monoclinic C$_5$H$_9$Cl$_5$MoNO$_2$ in P2$_1$, No. 4 by r²SCAN+rVV10 → mean Bader effective charge Q$_B$ of N -1.06 e, mean Bader effective charge Q$_B$ of H 0.17 e, mean Bader effective charge Q$_B$ of Mo 2.21 e, mean Bader effective charge Q$_B$ of C 0.35 e, mean Bader effective charge Q$_B$ of O -0.95 e, mean Bader effective charge Q$_B$ of Cl -0.51 e
monoclinic La$_8$Ru$_2$In in C2/m, No. 12 by r2SCAN meta-GGA → mean Bader effective charge Q$_B$ of La 0.73 e, mean Bader effective charge Q$_B$ of Ru -2.00 e, mean Bader effective charge Q$_B$ of In -1.81 e